B2GP-PLYP-D3(BJ)//ωB97X-D3(BJ) predicts that the gas-phase reaction e + GeF3(NH2) → NH2⁺ + GeF3 + 2e (remark: not checked against measurements) has a thermochemical onset at 0 K of 14.95 eV.
CCSD(T)//PBE0-D3(BJ) gives the gas-phase reaction Zr(NMe2)3(StBu) → Zr(NMe2)3 + StBu (remark: not checked against measurements) a bond dissociation enthalpy (BDE) at 298 K of 380.4 kJ/mol.
ωB97M-V/SMD//B3LYP-D4 gives the second transition state in the aqueous cleavage of the Hf-O bond of HfF3-OSi(OH)3 (a cluster model of a silicate of Hf) by H2O2 (keeping its O-O bond) (3 further explicit waters, etchant at 1 mol/L, a path on which the metal first binds the new group; at this point: 2 H transfers) a Hf(central)–O(leaving) Wiberg index of 0.42, an intrinsic atomic orbital (IAO) charge on the Hf center of 1.88 e and a leaving-oxygen IAO charge of -0.94 e.
hybrid DFT (HSE06) predicts that an N dangling bond (backed by two Si) near the interface of Si3N4 on Si(001) (4.4 Å into the amorphous Si3N4 from interface 1, total charge 0, reaction: N• + H2 → N-H + H) (remark: one path at one site in one model; not checked against measurements) has an apparent activation energy relative to the separated neutral dangling bond and gas-phase H2 of 0.68 eV and a ΔE_rxn (separated reactants → separated products) of -0.08 eV.